Calculated properties

LDA gives the Cu-Pb compound Cu₈Pb in I4/mmm (remark: doubtful: it includes the strain energy of another functional's geometry) a formation energy of 0.18 eV/atom.
rev-vdW-DF2 predicts that MnN₂Se₂ in C2/m (spins 120° spiral) has a mean nearest-neighbor separation of 1.918 angstrom.
GGA-PBEsol gives Hf₃RuC₂N₂ in R3̄m a formation energy of -1.10 eV/atom.
GGA-PBEsol predicts that AgCuCdSiSe₄ in I4̄ (remark: without LO-TO splitting) has an ω_max(Γ) of 395 1/cm.